DFT-HSE06 gives rutile-type FeF₂ a calculated band-gap energy of 3.58 eV.